Calculations on CH3C(O)NC* dissociation into CH3* and CNCO* on Co(0001) with r2SCAN+rVV10//rev-vdW-DF2 (remark: not checked against measurements) yield a ΔE_rxn (species adsorbed separately) of 0.72 eV. With HSE06-D3(BJ)//r2SCAN+rVV10, we obtain for the reaction SiMe3(NMe2) → SiMe3* + NMe2* (opening one of the surface's Si-O bonds; SiMe3(NMe2) = (dimethylamino)trimethylsilane) on amorphous SiO2 surface with 4.1 F atoms per nm² (1.45 nm² cell) (remark: not checked against measurements; one patch of a glass that a learned potential made; the slab has a lower form) a ΔE_rxn (separated reactants → adsorbed products, surface annealed) of -1.28 eV. With r2SCAN+rVV10//rev-vdW-DF2, we obtain for CH3CH2CH2CH2(a) → CH3CH2CH2CH(a) + H(a) on the Al-terminated (110) face of Al3Ti (remark: not checked against measurements) a ΔE_rxn (species adsorbed separately) of 0.21 eV. Calculations on the reaction SiCl3OH* → SiCl3* + OH* on Si-terminated tetragonal MoSi2(112) with r2SCAN+rVV10//rev-vdW-DF2 (remark: not checked against measurements) yield a ΔE_rxn (species adsorbed separately) of -1.08 eV. With r2SCAN+rVV10, we obtain for the reaction C3H9OSi* + H2 → C3H10OSi + H* at a full inhibitor layer of (dimethylamino)trimethylsilane (bound by SiMe3(NMe2) + H* → SiC3H9* + C2H7N; 2.8 per nm²) on model native oxide of Cu: Cu2O(100), bridging OH coverage 5.6 per nm² (1.43 nm² cell) (remark: this method missed its lab check on layers' densities and losses) a reaction energy to the fully separated products, referenced to the separated reactants of 0.51 eV. With rev-vdW-DF2//r2SCAN+rVV10, we obtain for the reaction RuO4 → RuO3* + O* at a full inhibitor layer of butylphosphonic acid (bound by BuPO3H2 → PC4H10O3* + ½ H2; 5.4 per nm²) on bare Cu(111) surface (1.48 nm² cell) (remark: not checked against measurements; the inhibitors move aside, over an unknown barrier) a reaction energy from the separated reactants to the adsorbed products of 1.61 eV. Calculations on the SiCl2CH2CHCH2* → CH2CHCH2* + SiCl2* reaction on silicon-terminated PtSi(011) (axes b < a < c) with rev-vdW-DF2 (remark: not checked against measurements) yield a ΔE_rxn (species adsorbed separately) of 0.25 eV. With r2SCAN+rVV10//rev-vdW-DF2, we obtain for the elementary step cyclo[C(CH2CH3)CH2CH2CH2CHCH]* → cyclo[C(CH2CH3)CH2CH2CHCHCH]* + H* on the Ru(0001) surface (remark: not checked against measurements) a ΔE_rxn (species adsorbed separately) of -0.33 eV. With r2SCAN+rVV10, we obtain for the reaction [C2H5O]* + Hf(NMe2)4 → NMe2* + [C2H5O]Hf(NMe2)3 (Hf(NMe2)4 = tetrakis(dimethylamido)hafnium) at a full inhibitor layer of ethanol (bound by EtOH + OH* → C2H5O* + H2O; 4.7 per nm²), less one molecule per cell, on amorphous Ta2O5 surface bearing 4.7 OH groups per nm² (1.27 nm² cell) (remark: not checked against measurements; one patch of a glass that a learned potential made; the slab has a lower form) a reaction energy to the fully separated products, referenced to the separated reactants of -0.17 eV. With rev-vdW-DF2, we obtain for the reaction POF3* → PF3* + O* on Rh(111) (remark: not checked against measurements) a ΔE_rxn (species adsorbed separately) of -0.77 eV. With r2SCAN+rVV10//rev-vdW-DF2, we obtain for the reaction iPr-dad* → 2 CH3CH(CH3)NCH* on Ni/Si-terminated NiSi(111) (iPr-dad: 1,4-diisopropyl-1,4-diazabutadiene) (remark: not checked against measurements; the surface itself rearranges) a ΔE_rxn (species adsorbed separately) of -0.09 eV. Calculations on the reaction MoCp2H2 → C10H11Mo* + H* (by C-H scission; MoCp2H2 = bis(cyclopentadienyl)dihydridomolybdenum) at a full inhibitor layer of bis(dimethylamino)dimethylsilane (bound by SiMe2(NMe2)2 → SiC4H12N* + C2H6N*; 1.3 per nm²) on bare W(110) surface (1.48 nm² cell) with rev-vdW-DF2//r2SCAN+rVV10 (remark: not checked against measurements; other bonds change too; the inhibitors move aside, over an unknown barrier) yield a reaction energy from the separated reactants to the adsorbed products of -0.34 eV. With rev-vdW-DF2 on r2SCAN+rVV10 geometries, we obtain for the reaction B-C + H2O → B-OH + H-C of one molecule with one B-C bond in amorphous SiBCN with 8% H (modelled as Si28B24N54C8H10) (at one 1.61 Å bond picked as typical, with the attacked B bonded to 2 N and 1 C, and the leaving C to 1 B and 3 Si at angles of 102°, 110° and 132° to the bond) (remark: the same calculation in r2SCAN+rVV10 missed its lab check on reaction energies; the glass is a bond-switching model; this glass's gap and easiest reactions may be those of defects) an energy of the product minus that of the free molecule plus the empty glass of -0.90 eV. With optB88-vdW//rev-vdW-DF2, we obtain for RhH(PF3)(ads) → Rh(PF3)(ads) + H(ads) on RhAl(110) with mixed Al/Rh termination (remark: this method puts whole depositions too far uphill) a ΔE_rxn (species adsorbed separately) of 0.26 eV. With optB88-vdW//rev-vdW-DF2, we obtain for the reaction AlH2I* → AlH2* + I* on Al-terminated θ-CuAl2(001) (remark: this method puts whole depositions too far uphill) a ΔE_rxn (species adsorbed separately) of -0.04 eV. With rev-vdW-DF2, we obtain for the reaction Ti(CH3)2* → Ti(CH2)(CH3)* + H* on N/Ti-terminated TiN(100) (remark: this method puts whole depositions too far uphill) a ΔE_rxn (species adsorbed separately) of 1.03 eV. Calculations on bond scission in CHNH* yielding CNH* + H* on Si-terminated TiSi(210) (axes chosen so that b < c < a) with RPBE//rev-vdW-DF2 (remark: not checked against measurements) yield a ΔE_rxn (species adsorbed separately) of 0.55 eV. Calculations on the reaction BC* → B* + C* on Si-terminated MnP-type RhSi(011) (axes b < a < c) with optB88-vdW//rev-vdW-DF2 (remark: not checked against measurements) yield a ΔE_rxn (species adsorbed separately) of 1.13 eV. With RPBE//rev-vdW-DF2, we obtain for CH3I(a) → CH3(a) + I(a) on the Si-terminated (10-12) face of NbSi2 (remark: not checked against measurements) a ΔE_rxn (species adsorbed separately) of -1.54 eV. With rev-vdW-DF2//r2SCAN+rVV10, we obtain for the reaction [C2H5O]* + MoCl5 → Cl* + [C2H5O]MoCl4 at a full inhibitor layer of ethanol (bound by EtOH + OH* → C2H5O* + H2O; 5.9 per nm²), less one molecule per cell, on amorphous HfO2 surface bearing 6.7 OH groups per nm² (1.19 nm² cell) (remark: not checked against measurements; one patch of a glass that a learned potential made; the separated products may be too high) a reaction energy to the fully separated products, referenced to the separated reactants of -0.85 eV. Calculations on CH3N(CH)CH2CH2N(CH3)CH3(ads) → CH3N(C)CH2CH2N(CH3)CH3(ads) + H(ads) on NiAl(110) with mixed Al/Ni termination with optB88-vdW//rev-vdW-DF2 (remark: not checked against measurements) yield a ΔE_rxn (species adsorbed separately) of 0.05 eV. With optB88-vdW//rev-vdW-DF2, we obtain for the reaction cyclo[CCCH(O)CHCHCH]* → cyclo[CCCCH(O)CHCH]* + H* on Mo(321) (remark: not checked against measurements) a ΔE_rxn (species adsorbed separately) of 0.07 eV. With r2SCAN+rVV10//rev-vdW-DF2, we obtain for the reaction AlCl2F* → AlCl2* + F* on Al-terminated Al3Ta(110) (remark: this method puts whole depositions too far uphill) a ΔE_rxn (species adsorbed separately) of 0.84 eV. With HSE06-D3(BJ)//r2SCAN+rVV10, we obtain for the etch step (*Si)2SiCl2 → the surface without it + SiCl2(g) (SiCl2 leaving; once the site has reacted with 1 HCl) on (2×1) Si(100) with Cl on every dimer atom, one each (1.18 nm² cell) (remark: not checked against measurements; includes the strain of a crowded layer) a reaction energy to the adsorbed products, before desorption of 2.33 eV.